formula & case & method & remark & result \\
\hline
GeS$_2$ in non-crystalline form & reaction Ge-S + HCl → Ge-Cl + H-S of one molecule with one Ge-S bond, for the bond that gave the lowest TS in the search & rev-vdW-DF2 on r2SCAN+rVV10 geometries & barely checked against measurements; a learned potential made the glass; probably about 0.2 eV too low, to judge by coupled cluster on molecules; the molecule may have easier ways to react; the attacked bond doesn't fully break & activation barrier (from the molecule's lowest state beside the bond) 0.04 eV \\
α-cristobalite SiO2(101) with 4.9 single silanols per nm² & reaction O-GeCl3* + H2O → O-GeCl2(OH)* + HCl (co-reactant's ligand exchange; following O-H* + GeCl4 → O-GeCl3* + HCl; the grafted Ge is bonded to one O of the surface), 1.63 nm² cell & HSE06-D3(BJ)//r2SCAN+rVV10 with a ωB97M-V cluster correction & r2SCAN+rVV10 missed its lab check on barriers & activation barrier (from the adsorbed state) 1.01 eV; transition-state energy (relative to the separated reactants) 0.28 eV; reverse barrier (from the adsorbed products) 0.63 eV \\
Si(100)-(2×1):H (one H per dimer atom) & reaction Si-H* + Y(MeCp)3 → Si-Y(MeCp)2* + MeCpH (ligand exchange on a hydrogen-ended surface), cell area 1.18 nm² & rev-vdW-DF2//r2SCAN+rVV10 & not checked against measurements & activation barrier (from the adsorbed state) 0.97 eV; transition-state energy (relative to the separated reactants) 0.33 eV; reverse barrier (from the adsorbed products) 0.01 eV; overall barrier (largest rise from any state to a later one, desorption included) 1.37 eV \\
Si0.5Ge0.5(100), with OH on each dimer's Si and H on its Ge, on alternate sides of the row & etch step (*Ge)2(*GeH)Si(OH) + H2O(g) + H2O(g) → (*Ge)2Si(OH)2 + *GeH2 + H2O(g) (H2O breaking the Si-Ge dimer bond, with a second H2O as the proton's relay), at the Si that starts bonded to O at 1.66, Ge at 2.39, Ge at 2.39 and Ge at 2.46 Å, whose 2.46 Å bond breaks, 1.22 nm² cell & rev-vdW-DF2//r2SCAN+rVV10 & r2SCAN+rVV10 missed its lab check on barriers; a higher saddle may lie on the way; one random arrangement of the alloy & activation barrier (from the adsorbed state) 1.04 eV; transition-state energy (relative to the separated reactants) -0.24 eV; reverse barrier (from the adsorbed products) 0.89 eV \\